First-principles data

Q: What does r2SCAN meta-GGA give for orthorhombic zinc gallate(0 1 1) surface [Imma] (outermost layer half a layer of Zn2Ga, subsurface O)?
A: The surface energy γ is 1.70 J/m².

Q: What does r2SCAN+U give for monoclinic O6SrW2(0 2 1) surface [C2/m] (outermost layer O, subsurface O and W)?
A: The surface energy γ is 0.74 J/m².

Task: estimate the r2SCAN meta-GGA result for monoclinic Ca3IrO6(0 1 0) surface [P21/c] (outermost layer O, subsurface O).
Answer: surface energy γ 1.26 J/m²

Q: What does r2SCAN meta-GGA give for monoclinic CuMgO8Se2(0 0 1) surface [P21/c] (outermost layer O, subsurface O, Se, O and O)?
A: The surface energy γ is 0.74 J/m².

Q: What does r2SCAN meta-GGA give for monoclinic BaClN3(0 1 0) surface [P21/m] (outermost layer BaClN3, subsurface BaClN3)?
A: The surface energy γ is 0.37 J/m².

Q: What does r2SCAN+U give for orthorhombic manganese metasilicate(0 0 1) surface [Pbcn] (outermost layer O, subsurface SiO)?
A: The surface energy γ is 0.85 J/m².

Task: estimate the r2SCAN meta-GGA result for tetragonal GdNiSb2(0 0 1) surface [P4/nmm] (outermost layer half a layer of Sb, subsurface Gd).
Answer: surface energy γ 0.80 J/m²

Task: estimate the r2SCAN meta-GGA result for orthorhombic Ta3W(0 0 1) surface [Cmcm] (outermost layer Ta3W, subsurface Ta3W).
Answer: surface energy γ 2.82 J/m²

Task: estimate the r2SCAN+rVV10 result for triclinic C4H14MnN8O6(1 2 1) surface [P-1] (outermost layer H, subsurface H, O, H and CHNO2).
Answer: surface energy γ 0.24 J/m²

Q: What does r2SCAN meta-GGA give for rhombohedral Ag2Al7Y3(10-11) surface [R-3m] (outermost layer half a layer of Y, subsurface Al)?
A: The surface energy γ is 1.39 J/m².

Task: estimate the r2SCAN meta-GGA result for trigonal F2K3NaO6P2(10-10) surface [P-3m1] (outermost layer half a layer of KNa, subsurface 2 O).
Answer: surface energy γ 0.45 J/m²

Task: estimate the r2SCAN meta-GGA result for monoclinic CuLaMgSe3(1 0 1) surface [P21/m] (outermost layer Se, subsurface Mg).
Answer: surface energy γ 0.71 J/m²

Q: What does r2SCAN meta-GGA give for the (010) surface of La2NCl3 [Ibam] (ending in Cl over La)?
A: The surface energy γ is 0.31 J/m².

Q: What does r2SCAN meta-GGA give for the (10-10) surface of hcp Ag [P63/mmc] (ending in Ag over Ag)?
A: The surface energy γ is 0.95 J/m².
In experiments on Ag (Fm-3m), the mean surface energy is 1.14 J/m² (crystal-vapour).

Task: estimate the r2SCAN meta-GGA result for the (001) surface of Ba2RhO4 [I4/mmm] (ending in O over Ba).
Answer: surface energy γ 0.46 J/m²

Q: What does r2SCAN+rVV10 give for tetragonal CuIn3P2Te2(1 1 4) surface [P-4m2] (outermost layer CuIn3P2Te2, subsurface CuIn3P2Te2)?
A: The surface energy γ is 0.64 J/m².

Task: estimate the r2SCAN+rVV10 result for cubic Ba3MgO(1 1 0) surface [Pm-3m] (outermost layer half a layer of BaMgO, subsurface 2 Ba).
Answer: surface energy γ 0.55 J/m²

Task: estimate the r2SCAN meta-GGA result for the (100) surface of Ca2Hf3O8 [C2/m] (ending in Ca over 4 O).
Answer: surface energy γ 0.83 J/m²

Q: What does r2SCAN+rVV10 give for the (0001) surface of beta-GaS [P63/mmc] (ending in S over Ga)?
A: The surface energy γ is 0.12 J/m².

Q: What does r2SCAN meta-GGA give for the (101) surface of D023 HfAl3 [I4/mmm] (ending in half a plane of Al over Al, Al and Hf)?
A: The surface energy γ is 1.87 J/m².

Q: What does r2SCAN meta-GGA give for perovskite-type BRh3Sm(1 1 1) surface (outermost layer half a layer of B, subsurface SmRh3)?
A: The surface energy γ is 2.13 J/m².

Task: estimate the r2SCAN meta-GGA result for monoclinic ClO4Sb3(1 0 0) surface [P2/c] (outermost layer half a layer of Cl, subsurface Sb).
Answer: surface energy γ 0.23 J/m²

Q: What does r2SCAN meta-GGA give for orthorhombic Co2Ni(1 1 0) surface [Cmcm] (outermost layer half a layer of Co, subsurface CoNi)?
A: The surface energy γ is 2.72 J/m².

Task: estimate the r2SCAN meta-GGA result for Ruddlesden–Popper NaO4PrTi(1 0 1) surface (outermost layer O (out of TiO), subsurface Ti (out of TiO) and 2 O).
Answer: surface energy γ 1.12 J/m²